| Formula | Symmetry | Method | Remark | Energy at which direct absorption first reaches 1 per micrometre [eV] | Calculated optical absorption onset relative to E_g [eV] | Energy at which direct absorption first reaches 10 per micrometre [eV] | Linear absorption coefficient (direct transitions, 589 nm) [per μm] | Ideal solar cell efficiency for a 0.5 μm thick absorber with direct absorption only [%] |
|---|---|---|---|---|---|---|---|---|
| orthorhombic TlMoO2(PO4) | Fddd | r²SCAN shifted to the HSE06 gap | - | 4.00 | 0.16 | 4.46 | 0.00 | 0.0 |
| TlPaNpO6 | Imma | r²SCAN shifted to the HSE06 gap | - | 4.36 | 0.65 | 4.43 | 0.00 | 0.0 |
| monoclinic SrZn2Br6 | C2/c | r²SCAN+rVV10 shifted to the HSE06 gap | - | 4.80 | 0.09 | 5.54 | 0.00 | 0.0 |
| tetragonal RbLaGe(CN2)4 | I-4 | r²SCAN shifted to the HSE06 gap | - | 5.47 | 0.44 | 5.62 | 0.00 | 0.0 |
| rhombohedral BaSr(SeO4)2 | R-3 | r²SCAN shifted to the HSE06 gap | - | 6.62 | 0.55 | 7.06 | 0.00 | 0.0 |
| FrGeF5 | Imma | r²SCAN shifted to the HSE06 gap with spin–orbit coupling | - | 7.95 | 0.21 | 8.53 | 0.00 | 0.0 |
| rhombohedral Ni7(TeO3)6Cl2 | R-3 | r²SCAN+U shifted to the HSE06 gap | - | 4.45 | 0.13 | 4.98 | 0.00 | 0.0 |
| triclinic C24H38N8O8 | P-1 | r²SCAN+rVV10 shifted to the HSE06 gap | - | 3.51 | 0.09 | 4.95 | 0.00 | 0.6 |
| triclinic Nd4Zr3O12 | P-1 | r²SCAN shifted to the HSE06 gap | 4f levels left out | 5.77 | 0.12 | 6.17 | 0.00 | 0.0 |
| tetragonal TlBa2LaF8 | I-4m2 | r²SCAN shifted to the HSE06 gap | - | 6.31 | 0.17 | 6.31 | 0.00 | 0.0 |
| triclinic RbTaH2Cl8 | P-1 | r²SCAN+rVV10 shifted to the HSE06 gap | - | 4.15 | 0.10 | 4.28 | 0.00 | 0.0 |
| monoclinic Cs3TbEr2S6 | C2/m | r²SCAN+rVV10 shifted to the HSE06 gap | 4f levels left out | 3.61 | 0.62 | 3.77 | 0.00 | 0.7 |
| orthorhombic NbF5 | Pmc21 | r²SCAN+rVV10 shifted to the HSE06 gap | - | 7.21 | 0.08 | 7.78 | 0.00 | 0.0 |
| KCaAlH6 | P312 | r²SCAN shifted to the HSE06 gap | - | 4.00 | 0.49 | 5.09 | 0.00 | 0.3 |
| trigonal HfW2O8 | P-3m1 | r²SCAN+rVV10 shifted to the HSE06 gap | - | 5.37 | 0.07 | 5.79 | 0.00 | 0.0 |
| C12H14N2O | P21 | r²SCAN+rVV10 shifted to the HSE06 gap | - | 5.27 | 0.09 | 5.46 | 0.00 | 0.0 |
| monoclinic Li4GdOsO6 | C2 | r²SCAN shifted to the HSE06 gap | - | 2.92 | 0.10 | 4.33 | 0.00 | 3.9 |
| orthorhombic GaSI | Pca21 | r²SCAN+rVV10 shifted to the HSE06 gap | - | 3.25 | 0.03 | 3.72 | 0.00 | 2.5 |
| monoclinic K3Bi2V3O12 | C2/c | r²SCAN shifted to the HSE06 gap | - | 4.17 | 0.02 | 4.28 | 0.00 | 0.0 |
| triclinic C30H28Co2N6O10 | P-1 | r²SCAN+rVV10 shifted to the HSE06 gap | - | 3.68 | 0.02 | 5.45 | 0.00 | 0.2 |
| monoclinic TlH5P2O8 | C2/c | r²SCAN shifted to the HSE06 gap | - | 6.68 | 0.03 | 6.91 | 0.00 | 0.0 |
| orthorhombic TlCaBr3 | Cmcm | r²SCAN+rVV10 shifted to the HSE06 gap | - | 4.75 | 0.22 | 5.34 | 0.00 | 0.0 |
| triclinic C14H15Cl2NS | P-1 | r²SCAN+rVV10 shifted to the HSE06 gap | - | 4.51 | 0.11 | 5.02 | 0.00 | 0.0 |
| orthorhombic NaCe(CO3)2 | Pmc21 | r²SCAN+U shifted to the HSE06 gap | - | 4.76 | 0.08 | 7.67 | 0.00 | 0.0 |
| SrHF | P4/nmm | r²SCAN shifted to the HSE06 gap | - | 4.91 | 0.92 | 5.30 | 0.00 | 0.0 |
| monoclinic Ga2RuBr8 | C2/m | r²SCAN+rVV10 shifted to the HSE06 gap | - | 3.02 | 0.25 | 4.13 | 0.00 | 3.7 |
| rhombohedral Cs3Sm3NpS8 | R-3m | r²SCAN+rVV10 shifted to the HSE06 gap | 4f levels left out | 2.98 | 0.09 | 3.79 | 0.00 | 2.9 |
| K3NaZn2F8 | P-3m1 | r²SCAN shifted to the HSE06 gap | - | 7.12 | 0.03 | 8.68 | 0.00 | 0.0 |
| LaCrF6 | R-3m | r²SCAN+U shifted to the HSE06 gap | - | 6.00 | 0.23 | 8.27 | 0.00 | 0.0 |
| orthorhombic Rb4H3Cl | Cmmm | r²SCAN+rVV10 shifted to the HSE06 gap | - | 4.27 | 0.03 | 4.68 | 0.00 | 0.0 |
| tetragonal Tb2Hf2O5S2 | I4/mmm | r²SCAN shifted to the HSE06 gap | 4f levels left out | 3.72 | 0.22 | 4.87 | 0.00 | 0.4 |
| trigonal CsCaSmCl6 | P-31c | r²SCAN+rVV10 shifted to the HSE06 gap | 4f levels left out | 6.83 | 0.03 | 6.90 | 0.00 | 0.0 |